First-principles data

1. NaEr(SO4)2 in P21/m: r2SCAN meta-GGA EFG V_zz (Na) -1.40 ×10²¹ V/m², η_Q(Na) 0.84, Na quadrupolar coupling constant C_Q (absolute value) 3.51 MHz, position of the highest-frequency peak in the sodium NQR spectrum 1.95 MHz
2. DyNi10Si2 in P4/nmm: r2SCAN meta-GGA EFG V_zz (Si) -3.10 ×10²¹ V/m², η_Q(Si) 0.50
3. Sc6ZnIn5 in Cmmm: r2SCAN meta-GGA EFG V_zz (Zn) -3.80 ×10²¹ V/m², η_Q(Zn) 0.02, Zn quadrupolar coupling constant C_Q (absolute value) 11.2 MHz, position of the highest-frequency peak in the zinc NQR spectrum 3.36 MHz
4. Nd2MgRuO6 in P21/c: r2SCAN meta-GGA EFG V_zz (Mg) 0.34 ×10²¹ V/m², η_Q(Mg) 0.91, Mg quadrupolar coupling constant C_Q (absolute value) 1.66 MHz, position of the highest-frequency peak in the magnesium NQR spectrum 0.445 MHz, EFG V_zz (Ru) 17.4 ×10²¹ V/m², η_Q(Ru) 0.56
5. Mn3CrSe6 in R3: r2SCAN meta-GGA EFG V_zz (Cr) 0.04 ×10²¹ V/m²
6. VTe3 in Cmcm: r2SCAN+rVV10 EFG V_zz (V) 2.54 ×10²¹ V/m², η_Q(V) 0.32, V quadrupolar coupling constant C_Q (absolute value) 3.20 MHz, position of the highest-frequency peak in the vanadium NQR spectrum 0.678 MHz
7. GeOSe in P21/c: r2SCAN+rVV10 EFG V_zz (Ge) -2.92 ×10²¹ V/m², η_Q(Ge) 0.20, Ge quadrupolar coupling constant C_Q (absolute value) 13.8 MHz, position of the highest-frequency peak in the germanium NQR spectrum 2.30 MHz, EFG V_zz (O) 12.1 ×10²¹ V/m², η_Q(O) 0.51
8. FrCrBr3 in C2/m: r2SCAN+U+rVV10 EFG V_zz (Fr) 9.27 ×10²¹ V/m², η_Q(Fr) 0.10
9. Ag3Au7Zn2 in P2/m: r2SCAN meta-GGA EFG V_zz (Zn) -6.26 ×10²¹ V/m², η_Q(Zn) 0.78, Zn quadrupolar coupling constant C_Q (absolute value) 18.5 MHz, position of the highest-frequency peak in the zinc NQR spectrum 5.06 MHz
10. Ba6Sn2OS in Fm-3m: r2SCAN+rVV10 EFG V_zz (Ba) -14.9 ×10²¹ V/m², η_Q(Ba) 0.00, Ba quadrupolar coupling constant C_Q (absolute value) 85.0 MHz, position of the highest-frequency peak in the barium NQR spectrum 42.5 MHz, EFG V_zz (Sn) 0.00 ×10²¹ V/m², EFG V_zz (O) 0.00 ×10²¹ V/m²
11. Mg2Al in Cmcm: r2SCAN meta-GGA EFG V_zz (Al) 0.98 ×10²¹ V/m², η_Q(Al) 0.19, Al quadrupolar coupling constant C_Q (absolute value) 3.47 MHz, position of the highest-frequency peak in the aluminum NQR spectrum 1.03 MHz
12. LiBaNb2O6F in I-4m2: r2SCAN meta-GGA EFG V_zz (F) 2.59 ×10²¹ V/m², η_Q(F) 0.00
13. Y3Zn3Si in Imm2: r2SCAN meta-GGA EFG V_zz (Si) -1.34 ×10²¹ V/m², η_Q(Si) 0.41
14. KInGa2I4 in P2/m: r2SCAN+rVV10 EFG V_zz (K) -0.38 ×10²¹ V/m², η_Q(K) 0.08, K quadrupolar coupling constant C_Q (absolute value) 0.550 MHz, position of the highest-frequency peak in the potassium NQR spectrum 0.275 MHz, EFG V_zz (In) -0.72 ×10²¹ V/m², η_Q(In) 0.03
15. ScMg4Zn5 in P4/mmm: r2SCAN meta-GGA EFG V_zz (Sc) 0.77 ×10²¹ V/m², η_Q(Sc) 0.00, Sc quadrupolar coupling constant C_Q (absolute value) 4.10 MHz, position of the highest-frequency peak in the scandium NQR spectrum 0.879 MHz
16. Rb3Sn4Br12 in Im-3: r2SCAN+rVV10 EFG V_zz (Rb) 2.80 ×10²¹ V/m², η_Q(Rb) 0.47, Rb quadrupolar coupling constant C_Q (absolute value) 9.04 MHz, position of the highest-frequency peak in the rubidium NQR spectrum 4.68 MHz, EFG V_zz (Sn) 1.57 ×10²¹ V/m², η_Q(Sn) 0.00
17. Zr3Ti in Cmcm: r2SCAN meta-GGA EFG V_zz (Ti) 0.99 ×10²¹ V/m², η_Q(Ti) 0.19, Ti quadrupolar coupling constant C_Q (absolute value) 5.90 MHz, position of the highest-frequency peak in the titanium NQR spectrum 1.26 MHz
18. Pd5Ge in Cmmm: r2SCAN meta-GGA EFG V_zz (Ge) -2.11 ×10²¹ V/m², η_Q(Ge) 0.32, Ge quadrupolar coupling constant C_Q (absolute value) 10.0 MHz, position of the highest-frequency peak in the germanium NQR spectrum 1.65 MHz
19. Hf4Ti2C3Sb3 in C2/c: r2SCAN meta-GGA EFG V_zz (Ti) 1.96 ×10²¹ V/m², η_Q(Ti) 0.22, Ti quadrupolar coupling constant C_Q (absolute value) 11.7 MHz, position of the highest-frequency peak in the titanium NQR spectrum 2.50 MHz
20. C8H18Cl2Cu2S2 in P21/c: r2SCAN+rVV10 EFG V_zz (Cu) 2.36 ×10²¹ V/m², η_Q(Cu) 0.40, Cu quadrupolar coupling constant C_Q (absolute value) 12.6 MHz, position of the highest-frequency peak in the copper NQR spectrum 6.45 MHz, EFG V_zz (S) -16.6 ×10²¹ V/m², η_Q(S) 0.74
21. K3CoH6 in Pnma: r2SCAN meta-GGA EFG V_zz (Co) 1.30 ×10²¹ V/m², η_Q(Co) 0.71, Co quadrupolar coupling constant C_Q (absolute value) 13.2 MHz, position of the highest-frequency peak in the cobalt NQR spectrum 2.67 MHz
22. Hf2CoCuSn2 in P3m1: r2SCAN meta-GGA EFG V_zz (Co) 0.01 ×10²¹ V/m², EFG V_zz (Cu) 0.65 ×10²¹ V/m², η_Q(Cu) 0.00, Cu quadrupolar coupling constant C_Q (absolute value) 3.46 MHz, position of the highest-frequency peak in the copper NQR spectrum 1.73 MHz
23. Tl2ThCl6 in P21/c: r2SCAN+rVV10 EFG V_zz (Tl) -2.65 ×10²¹ V/m², η_Q(Tl) 0.54, EFG V_zz (Th) 3.31 ×10²¹ V/m², η_Q(Th) 0.96, Th quadrupolar coupling constant C_Q (absolute value) 249 MHz, position of the highest-frequency peak in the thorium NQR spectrum 66.2 MHz
24. AgCu2SbS4 in I-42m: r2SCAN meta-GGA EFG V_zz (Sb) -0.83 ×10²¹ V/m², η_Q(Sb) 0.00, Sb quadrupolar coupling constant C_Q (absolute value) 11.0 MHz, position of the highest-frequency peak in the antimony NQR spectrum 3.29 MHz, EFG V_zz (S) 16.2 ×10²¹ V/m², η_Q(S) 0.12